Crystal, System, Functional, Remark, E_seg vs. substitutional solute in bulk W (E_seg < 0: segregation favored) [eV]
Cl at the Σ3 (111)[1-10] symmetric tilt grain boundary in bcc W, "substituting on the most open W site, one solute atom per 0.70 nm²", DFT-r2SCAN, this method missed its lab check; the solute relaxes over 1 Å off that site, -2.00